Computed values

BaAcCrO4 [I4mm]
functional: r2SCAN+U
largest magnetic moment from the spin density integrated over an atomic sphere: 2.39 Bohr magnetons

InGeF3 [Cm]
functional: r2SCAN+rVV10
calculated band gap: 2.53 eV

Mg$_{2}$ZnSn$_{2}$ [#72]
functional: r2SCAN
ΔE$_{f}$: -0.03 eV atom⁻¹

Ca$_{5}$In$_{2}$Bi$_{6}$ [#55]
functional: r2SCAN+rVV10
calculated band gap: 0.00 eV

Ba3PtO4 [I4/mmm]
functional: r2SCAN shifted to the HSE06 gap
long-wavelength limit of the optical refractive index n$_{∞}$: 2.19
optical permittivity ε$_{opt}$: 4.78
n at 589 nm: 2.27
birefringence Δn at long wavelengths: 0.118
Δn at 589 nm: 0.143
Abbe no.: 18

Fr2RbVF6 [R-3m]
functional: r2SCAN+U
per-atom electron population of the occupied Rb(4p) states: 6.0
barycentre of the filled part of the Rb 4p band referenced to the valence band edge E$_{v}$: -10.36 eV
per-atom electron population of the occupied V(3d) states: 2.9
barycentre of the filled part of the V 3d band referenced to the valence band edge E$_{v}$: -2.29 eV
per-atom electron population of the occupied F(2p) states: 5.7
barycentre of the filled part of the F 2p band referenced to the valence band edge E$_{v}$: -4.42 eV

Tl$_{4}$PaU$_{3}$S$_{12}$ [#229]
functional: r2SCAN+rVV10
mean atomic volume: 27.8 Å³/atom

CrCoNiRh [Pmmm]
functional: r2SCAN
CIE 1976 lightness: 87
CIE a*: 0.00
CIELAB b*: -2
CIE 1976 a,b chroma: 2